Calculated properties

At the LDA on r²SCAN geometries level, glide on (112) with slip vector 1/2[11-1] in V (Im-3m, no. 229) (remark: not checked against measurements) shows a γ_usf with in-plane atomic positions held fixed and relaxation along the plane normal of 868 mJ/m². At the r²SCAN level, glide on (10-10) with slip vector 1/3[-12-10] in S1 Zn1 (P63mc, no. 186) (interplanar spacing 2.20 Å at the slip plane) (remark: not checked against measurements) shows a γ_usf with in-plane atomic positions held fixed and relaxation along the plane normal of 929 mJ/m², a fractional slip displacement at the energy maximum, relaxed only along the plane normal of 0.5 and a peak restoring shear stress from the GSFE curve, normal-only relaxation of 8.39 GPa. At the PBEsol on r²SCAN geometries level, glide on (01-11) with slip vector 1/3[2-1-10] in B2 Ti1 (P6/mmm, no. 191) (interplanar spacing 1.35 Å at the slip plane) (remark: not checked against measurements) shows a γ_usf with in-plane atomic positions held fixed and relaxation along the plane normal of 4951 mJ/m². At the RPBE on r²SCAN geometries level, slip by [100] on (013) in WSi2 (I4/mmm) (between atomic planes 2.00 Å apart) (remark: not checked against measurements) shows a γ_usf with in-plane atomic positions held fixed and relaxation along the plane normal of 2877 mJ/m². According to LDA on r²SCAN geometries, slip by 1/3[-12-10] on (10-10) in InN (P63mc) (between atomic planes 2.01 Å apart, under 3% compressive strain along the plane's normal, counting the work against that constant stress) (remark: not checked against measurements) has a γ_usf with in-plane atomic positions held fixed and relaxation along the plane normal of 1548 mJ/m². At the r²SCAN level, slip by 1/6[11-2] on (111) in CdTe (F-43m) (in the glide set, under 3% tensile strain along the plane's normal, counting the work against that constant stress) (remark: not checked against measurements) shows a γ_usf with in-plane atomic positions held fixed and relaxation along the plane normal of 436 mJ/m², a fractional slip displacement at the energy maximum, relaxed only along the plane normal of 0.5, a peak restoring shear stress from the GSFE curve, normal-only relaxation of 5.49 GPa and a generalised stacking fault energy at complete slip, with relaxation restricted to the normal direction of 8.6 mJ/m². According to RPBE on r²SCAN geometries, slip by [001] on (010) in ZrSi2 (Cmcm) (between atomic planes 1.54 Å apart, axes c < a < b) (remark: not checked against measurements) has a γ_usf with in-plane atomic positions held fixed and relaxation along the plane normal of 1973 mJ/m². According to r²SCAN, glide on (001) with slip vector 1/2[110] in Ca1 F2 (Fm-3m, no. 225) (interplanar spacing 1.36 Å at the slip plane) (remark: not checked against measurements) has a γ_usf with in-plane atomic positions held fixed and relaxation along the plane normal of 1177 mJ/m², a fractional slip displacement at the energy maximum, relaxed only along the plane normal of 0.5 and a peak restoring shear stress from the GSFE curve, normal-only relaxation of 8.61 GPa. At the r²SCAN level, glide on (11-22) with slip vector 1/3[-1-123] in Os (P63/mmc, no. 194) (remark: not checked against measurements) shows an unstable SFE with both in-plane and out-of-plane relaxation of 2938 mJ/m² and a normalised shear displacement at the peak of the γ-line, relaxed laterally and along the normal of 0.71. According to PBEsol on r²SCAN geometries, slip along [1-10] on the (112) plane of As1 Nb1 (I41md, no. 109) (interplanar spacing 1.89 Å at the slip plane) (remark: not checked against measurements) has a γ_usf with in-plane atomic positions held fixed and relaxation along the plane normal of 2442 mJ/m². According to PBEsol on r²SCAN geometries, slip by 1/2[1-11] on (110) in MoSi2 (I4/mmm) (between atomic planes 2.28 Å apart, under 2% compressive biaxial strain in the plane) (remark: not checked against measurements) has an unstable SFE with both in-plane and out-of-plane relaxation of 2165 mJ/m². At the r²SCAN level, glide on (0001) with slip vector 1/3[2-1-10] in Y (P63/mmc, no. 194) (remark: not checked against measurements) shows a γ_usf with in-plane atomic positions held fixed and relaxation along the plane normal of 372 mJ/m², a fractional slip displacement at the energy maximum, relaxed only along the plane normal of 0.5 and a peak restoring shear stress from the GSFE curve, normal-only relaxation of 3.56 GPa. According to r²SCAN, slip along [100] on the (001) plane of Co1 Si2 (Fm-3m, no. 225) (glide-plane interlayer distance 1.30 Å, biaxially stretched by 2% parallel to the slip plane) (remark: not checked against measurements) has a γ_usf with in-plane atomic positions held fixed and relaxation along the plane normal of 1954 mJ/m², a fractional slip displacement at the energy maximum, relaxed only along the plane normal of 0.25 and a peak restoring shear stress from the GSFE curve, normal-only relaxation of 22.20 GPa. At the RPBE on r²SCAN geometries level, slip along [100] on the (010) plane of Nb1 P1 (I41md, no. 109) (interplanar spacing 1.67 Å at the slip plane) (remark: not checked against measurements) shows a γ_usf with in-plane atomic positions held fixed and relaxation along the plane normal of 2336 mJ/m². At the r²SCAN level, glide on (10-10) with slip vector 1/3[-12-10] in Ru (P63/mmc, no. 194) (ε_xx = ε_yy = −2%, with x and y in the plane) (remark: not checked against measurements) shows an unstable SFE with both in-plane and out-of-plane relaxation of 1059 mJ/m² and a normalised shear displacement at the peak of the γ-line, relaxed laterally and along the normal of 0.63. At the HSE06 on r²SCAN geometries level, glide on (111) with slip vector 1/2[1-10] in As1 In1 (F-43m, no. 216) (shuffle set, free-hole concentration of 2×10²⁰ cm⁻³) (remark: not checked against measurements; the cell has little or no gap) shows a γ_usf with in-plane atomic positions held fixed and relaxation along the plane normal of 901 mJ/m². At the LDA on r²SCAN geometries level, glide on (111) with slip vector 1/2[1-10] in Ga1 Sb1 (F-43m, no. 216) (glide-set plane) (remark: not checked against measurements) shows an unstable SFE with both in-plane and out-of-plane relaxation of 1111 mJ/m². At the RPBE on r²SCAN geometries level, slip along [001] on the (010) plane of Si2 Ti1 (Cmcm, no. 63) (interplanar spacing 1.58 Å at the slip plane, lattice parameters a < c < b) (remark: not checked against measurements) shows a γ_usf with in-plane atomic positions held fixed and relaxation along the plane normal of 2077 mJ/m². According to PBEsol on r²SCAN geometries, glide on (111) with slip vector 1/6[11-2] in B1 N1 (F-43m, no. 216) (glide-set plane, compressed 3% along the slip-plane normal, with the work term of that constant normal stress included in the energy) (remark: not checked against measurements) has a γ_usf with in-plane atomic positions held fixed and relaxation along the plane normal of 3872 mJ/m² and a generalised stacking fault energy at complete slip, with relaxation restricted to the normal direction of 311 mJ/m². At the r²SCAN level, glide on (0001) with slip vector 1/3[11-20] in B2 Hf1 (P6/mmm, no. 191) (interplanar spacing 1.74 Å at the slip plane) (remark: not checked against measurements) shows an unstable SFE with both in-plane and out-of-plane relaxation of 3089 mJ/m² and a normalised shear displacement at the peak of the γ-line, relaxed laterally and along the normal of 0.37. At the LDA on r²SCAN geometries level, glide on (110) with slip vector 1/2[1-11] in Al1 Co1 (Pm-3m, no. 221) (biaxially stretched by 2% in the plane) (remark: not checked against measurements; the energy rises all the way to the end) shows an unstable SFE with both in-plane and out-of-plane relaxation of 1459 mJ/m². At the LDA on r²SCAN geometries level, glide on (111) with slip vector 1/2[1-10] in Be1 Te1 (F-43m, no. 216) (glide-set plane) (remark: not checked against measurements) shows a γ_usf with in-plane atomic positions held fixed and relaxation along the plane normal of 2886 mJ/m². At the PBEsol on r²SCAN geometries level, glide on (111) with slip vector 1/6[11-2] in Ge (Fd-3m, no. 227) (glide set, 3% normal extension of the slip plane, enthalpy-type fault energy at the fixed normal stress this strain produces) (remark: not checked against measurements) shows a γ_usf with in-plane atomic positions held fixed and relaxation along the plane normal of 1305 mJ/m² and a generalised stacking fault energy at complete slip, with relaxation restricted to the normal direction of 60.7 mJ/m². At the LDA on r²SCAN geometries level, glide on (111) with slip vector 1/6[11-2] in Al1 Sb1 (F-43m, no. 216) (glide set, n = 2×10²⁰ cm⁻³) (remark: not checked against measurements) shows a γ_usf with in-plane atomic positions held fixed and relaxation along the plane normal of 1123 mJ/m² and a generalised stacking fault energy at complete slip, with relaxation restricted to the normal direction of 22.0 mJ/m².